{"compound": "BST 50/50", "space_group": "I4mm", "system": "As dopant on an O site (As_{O}) (5-fold site), dopant: As, 16.7%", "method": "PBE", "remark": "doubtful: the moment doesn't fit the electron count, so bands are partly filled on this k-mesh", "net spin magnetisation per cell [Bohr magnetons]": 0.895, "largest local magnetic moment (spin contribution) [Bohr magnetons]": 0.355}
{"compound": "antifluorite Rb2S", "space_group": "Fm-3m", "system": "I substituting for S, 25% I", "method": "LDA", "theoretical widest gap in the density of states around EF [eV]": 1.460, "theoretical energy separation between the highest filled and lowest empty states [eV]": 0.000}
{"compound": "ordered Mg0.5Zn0.5O", "space_group": "P3m1", "system": "neutral O-site vacancy (V_{O}) (site 5 of 6), 36-atom cell, μi = μi(pure element)", "method": "MACE-MPA-0 (machine-learned potential)", "ΔEf [eV]": 5.83}
{"compound": "IrTiSi2", "system": "(010)-cut slab, film thickness ~9 Å, plane indexed on the ordered lattice", "method": "r²SCAN", "WF [eV]": 4.79}
{"compound": "Mo2WTa", "space_group": "Cmm2", "method": "r²SCAN", "mean density of states in a window of roughly ±0.4 eV centred on EF [states/eV per atom]": 0.464}
{"compound": "ordered Mg0.75Zn0.25O", "space_group": "Pm-3m", "system": "Ga dopant on a Mg site (Ga_{Mg}), 1 out of 12", "method": "r²SCAN", "energy of substitution [eV]": 4.88}
{"compound": "TiSiC2", "space_group": "R3m", "system": "neutral C interstitial, 28-atom cell, from the pure elements", "method": "MACE-MPA-0 (machine-learned potential)", "ΔEf [eV]": 1.15}
{"compound": "MoHfCN", "space_group": "P3m1", "method": "PBE", "a-axis lattice constant [Å]": 3.000, "unit cell dimension c [Å]": 5.775, "crystal density [g/cm^3]": 11.09, "⟨dNN⟩ [Å]": 2.218, "minimum nearest-neighbour distance [Å]": 2.177}
{"compound": "FeTeS", "space_group": "Pmn21", "method": "PBEsol", "crystal density [g/cm^3]": 7.189, "⟨dNN⟩ [Å]": 2.329, "a-axis lattice constant [Å]": 3.610, "b [Å]": 4.776, "unit cell dimension c [Å]": 5.773, "mean Te–neighbor distance (3 nearest neighbors) [Å]": 2.457}
{"compound": "WTiSi4", "space_group": "F222", "method": "PBE", "mean atomic volume [Å3/atom]": 13.9}
{"compound": "Si3C", "space_group": "P3m1", "system": "B dopant on a C site (B_{C}), 1 out of 9", "method": "PBEsol", "mean density of states in a window of roughly ±0.4 eV centred on EF [states/eV per atom]": 0.197}
{"compound": "BiSbSe3", "space_group": "R3m", "system": "sheet, 1 layer", "method": "PBE+D3", "remark": "doubtful: it includes the strain energy of another functional's geometry", "enthalpy of formation [eV per atom]": -0.26}
{"compound": "CuZrSi2", "space_group": "P4/nmm", "system": "Ga dopant on a Si site (Ga_{Si}) (8-fold site), 1 out of 16", "method": "r²SCAN", "a-axis lattice constant [Å]": 3.702, "unit cell dimension c [Å]": 9.074, "avg. dopant–NN distance (8 neighbors) [Å]": 2.761, "relative change in volume per atom [%]": 0.483}
{"compound": "GeSiO4", "space_group": "Cmmm", "system": "Cl substituting for O (next to 2 Ge and 1 Si), 1 in 16", "method": "SevenNet-l3i5 (machine-learned potential)", "energy of substitution [eV]": 5.11}
{"compound": "In3Ga2P3As2", "space_group": "Cm", "system": "neutral Ga-on-In antisite (next to 1 As and 3 P), 30-atom cell, from the pure elements", "method": "revPBE+D3(BJ)", "remark": "doubtful: it includes the strain energy of another functional's geometry", "ΔEf [eV]": -0.16}
{"compound": "Ga15ZnPt8Li8", "space_group": "F-43m", "method": "PBEsol", "mean density of states in a window of roughly ±0.4 eV centred on EF [states/eV per atom]": 0.232}
{"compound": "ordered Ta0.5Nb0.5Al3(010)", "space_group": "C2/m", "system": "9.6 Å slab", "method": "PBE", "γ_surf [J m-2]": 1.98}
{"compound": "HfNbO4", "space_group": "I41/a", "system": "(001) surface, 7.8 Å film", "method": "r²SCAN", "γ_surf [J m-2]": 1.22}
{"compound": "PbCdSeTe(11-20)", "space_group": "P3m1", "system": "11.6 Å slab", "method": "LAK", "remark": "doubtful: it includes the strain energy of another functional's geometry", "γ_surf [J m-2]": 0.17}
{"compound": "GeSb2Se4", "system": "neutral Ge-on-Sb antisite (site 2 of 2) in a sheet, 28-atom cell", "method": "rev-vdW-DF2", "z_max − z_min of the atomic positions [Å]": 10.50, "mean outward relaxation of the nearest neighbours around the defect [Å]": -0.041, "largest displacement magnitude among host-lattice atoms [Å]": 0.169}
{"compound": "GeBiSbTe4", "space_group": "R3m", "system": "ultrathin sheet, 1-layer-thick film", "method": "LDA", "remark": "doubtful", "electron affinity χ [eV]": 4.35}
{"compound": "rock-salt manganese monoxide", "experiment": "ordered moment = 4.79 μB (for Mn)", "method": "LDA", "remark": "not the ground state", "mean density of states in a window of roughly ±0.2 eV centred on EF [states/eV per atom]": 0.417, "Fermi velocity averaged over the Fermi surface [10⁵ m/s]": 3.373, "spin polarization near EF [%]": 46.25, "largest local magnetic moment (spin contribution) [Bohr magnetons]": 4.638}
{"compound": "cubic boron monoarsenide", "space_group": "F-43m", "experiment": "bulk modulus = 148 GPa (cubic)", "method": "PBEsol", "B0 [GPa]": 141}
{"compound": "Al2PtRh(110)", "space_group": "P4/mmm", "system": "6.6 Å slab", "method": "PBE", "mean density of states in a window of roughly ±0.2 eV centred on EF [states/eV per atom]": 0.329}
{"compound": "Ti2MnMgO6", "space_group": "R3", "system": "Sc dopant on a Ti site (Sc_{Ti}) (site 2 of 2), 1 out of 8", "method": "PBE", "net spin magnetisation per cell [Bohr magnetons]": 19, "largest local magnetic moment (spin contribution) [Bohr magnetons]": 4.137}
{"compound": "CdPbSe2(11-20)", "space_group": "R-3m", "system": "4.2 Å slab", "method": "HSE06@PBE", "electron affinity χ [eV]": 3.22}
{"compound": "ordered Ta0.5Nb0.5C", "space_group": "R-3m", "system": "neutral Nb-site vacancy (V_{Nb}), 28-atom cell, μi = μi(pure element)", "method": "PBEsol", "ΔEf [eV]": 4.48}
{"compound": "GaInAsP(11-20)", "space_group": "P3m1", "system": "4.1 Å slab", "method": "PET-MAD-S 1.6 (machine-learned potential)", "γ_surf [J m-2]": 0.53}
{"compound": "GaAlS3", "space_group": "C2/m", "system": "(001) surface, 6.9 Å film", "method": "PBE", "⟨dNN⟩ [Å]": 2.271, "extent of the slab's atomic coordinates along the surface normal [Å]": 5.571, "minimum nearest-neighbour distance [Å]": 2.248}
{"compound": "BiSbSeTe2", "system": "neutral Te-on-Se antisite in a sheet, 35-atom cell", "method": "HSE06", "remark": "doubtful", "IP [eV]": 5.58}
{"compound": "HgCd3SeTe3(11-20)", "space_group": "R3m", "system": "9.1 Å slab", "method": "PBE", "theoretical lowest direct band-gap energy E_dir [eV]": 1.413}
{"compound": "InGa2Al2As5", "space_group": "Cm", "system": "(010) surface, 4.1 Å film", "method": "HSE06", "electron affinity χ [eV]": 3.44}